compound  symmetry  theory  remark  result
LaAuSTe  R-3m, No. 166  HSE06+D3(BJ)  doubtful  calculated smallest valence-to-conduction band gap at the same k-point 0.303 eV
Rb2MnFeC6N6  Fm-3m  PBEsol+DMFT  -  largest lasting magnetic moment of any d shell in the paramagnetic regime 4.751 μ_B; maximum instantaneous local moment of a d shell 4.776 μ_B